With r2SCAN+rVV10, we obtain for orthorhombic ordered Mg0.25Cd0.75Te (space group Amm2, No. 38) a B/G ratio of 3.10, a longitudinal elastic wave velocity (vl) of 3.35 km s⁻¹, a transverse acoustic velocity of 1.59 km s⁻¹, a Debye-averaged speed of sound of 1.79 km s⁻¹, a Debye temperature θD of 164 K and a κph,min of 0.34 W m-1 K-1.
With r2SCAN meta-GGA, we obtain for VS (space group Cmcm) an energy offset ΔE to the next same-spin valence band of 0.00 eV.